HSE gives In₃P₂As [I4/mmm] (remark: doubtful: it includes the strain energy of another functional's geometry) an energy of formation of 0.0 eV/atom.
rev-vdW-DF2 gives RbCuAlF₆ [P312] a net moment of 0.1 μB/atom.
PET-OMat-S+D3(BJ) (machine-learned potential) predicts that Zn₅In₂S₈ [I4̄m2] (remark: without LO-TO splitting) has a top optical phonon of 339 cm-1.
HSE predicts that AuAg₂SnBi [P3m1] (with the lattice vectors of AuIn₂SnBi) has a density of states within about 0.2 eV of the Fermi level of 0.319 states/eV per atom.
r²SCAN predicts that Gd2S3-type Y₂O₃ (at 2.5 GPa) has a computed smallest direct gap of 3.266 eV. Experimentally, Y2O3 (Ia-3) at ambient pressure has a band gap of 5.6 eV (approximate).
vdW-DF-C09 gives Ta4NbMo5 [P4/mmm] a density of states within about 0.2 eV of the Fermi level of 0.652 states/eV per atom.
PBEsol+SOC predicts that Co3Ni2 [P4/mmm] (+1.5% biaxial strain in the (110) plane) has a net moment of 1.3 μB/atom. Experimentally, unstrained Co0.6Ni0.4 (alloy, Fm-3m) has a saturation moment per atom of 1.33 μB.
LDA gives Ti₂CoNiSi₂ [R3m] (remark: doubtful: it includes the strain energy of another functional's geometry) an energy of formation of -0.4 eV/atom.
r2SCAN+D4 predicts that Ga5H9 [I4mm] (at 2 GPa) has a median energy of the optical transitions of 5.063 eV.
rev-vdW-DF2 gives Pd₆BBi₂ [Fm3̄m] a volume of 17 Å³/atom.
AM05 gives HgGeSe [C2/m] a computed band gap of 0.0 eV.
PET-MAD-S 1.6+D3(BJ) (machine-learned potential) predicts that K2TeI6 [R-3] has a bulk modulus of 12 GPa.
HSE06+D3 predicts that C₃₄H₄₄ [P1̄] has a computed band gap of 2.2 eV.
GGA-PBEsol gives K₂PdO₂ [Immm] an elastic Debye temperature of 279.6 K.
r2SCAN+rVV10 gives ordered Ge₀.₅Si₀.₅C [R3m] (at 4.5 GPa) a lattice constant a of 2.876 Å, a lattice constant c of 38.42 Å, a density of 4.515 g/cm³, a mean distance to the nearest neighbour of 1.828 Å, a shortest distance from C to its first shell of neighbours of 1.495 Å and a longest distance from C to its first shell of neighbours of 1.868 Å.
MACE-MPA-0 (machine-learned potential) predicts that Pt₂NiAgCu₈ [P2/m] has a bulk modulus of 147 GPa.
DD-RSH-CAM predicts that C4H4Cl2 [P-1] has a computed smallest direct gap of 5.672 eV.
revTPSS gives ordered Ta₀.₂₅Nb₀.₇₅As [Cm] a computed band gap of 0.0 eV.
r²SCAN gives AgPbSeF [P4/nmm] an elastic constant C13 of 50.15 GPa, an elastic constant C33 of 74.09 GPa, an elastic constant C44 of 23.89 GPa, a Poisson's ratio (Hill average) of 0.339, a longitudinal speed of sound in a polycrystal of 3.339 km/s and a transverse speed of sound in a polycrystal of 1.649 km/s.
r2SCAN+rVV10 predicts that NbWMoTe₆ [P3m1] has a density of 8.011 g/cm³, a mean distance to the nearest neighbour of 2.748 Å, a lattice constant a of 3.595 Å, a lattice constant c of 21.08 Å and a mean distance from the Te site to its 3 nearest neighbours of 2.748 Å.
GGA-PBEsol predicts that SrCd₂F₆ [C2/m] has a mean electron mass of 0.57 m_e.
GGA-PBEsol predicts that Ba₄SiBr₄ [C2/m] (with the lattice vectors of Ba₄SiCl₄) has a mean distance to the nearest neighbour of 3.173 Å and a mean distance from the Br site to its first shell of neighbours of 3.270 Å.
PBEsol+DMFT predicts that ScNi₂Ga₇ [I4/mmm] (with the lattice vectors of ScPt₂Ga₇) has a largest lasting moment of a d shell in the paramagnet of 0.009 μB, a largest instantaneous moment of a d shell of 0.991 μB and a mass enhancement of the quasiparticles of 1.069.
LDA predicts that MgRuCo₂C [P4/mmm] (biaxial ε_∥ = +1.5%, (001) plane) (remark: doubtful) has a volume of 11 Å³/atom.
PET-OMAD-S (machine-learned potential) predicts that TaGe₂ [Pnma] (+1.5% uniaxial deformation along [100], cell otherwise fixed) has an energy relative to the unstrained cell of 2.899 meV/atom and a uniaxial stress, positive in tension of 3.679 GPa.
GGA-PBEsol predicts that Sr₃N₂ [R3̄c] has a bulk modulus of 58 GPa.
r2SCAN+D3(BJ) gives C₃H₆N₈ [P1̄] (at 1 GPa) (remark: doubtful) a mean electron mass of 4.24 m_e.
HSE predicts that FeCu₇ [Fm3̄m] (remark: not the ground state) has a density of states within about 0.2 eV of the Fermi level of 0.649 states/eV per atom, a spin polarisation near the Fermi level of -61.03 % and a largest spin moment on one atom of 3.412 μB.
HSE06+D3 gives C₂H₈ClNOGe [P1̄] (at 4.5 GPa) a computed band gap of 5.4 eV.
PET-OMat-S (machine-learned potential) gives Ti₆PdSn [P3̄] an energy of formation of -0.3 eV/atom.
GGA-PBEsol gives Mg4Ag4Bi3Sb [I4mm] a volume of 23 Å³/atom.
r²SCAN gives Ga₂BN₃ [Imm2] (at 2.5 GPa) a lattice constant a of 2.946 Å, a lattice constant b of 8.861 Å, a lattice constant c of 4.262 Å, a density of 5.739 g/cm³, a mean distance to the nearest neighbour of 1.700 Å and a shortest distance from N to its first shell of neighbours of 1.549 Å.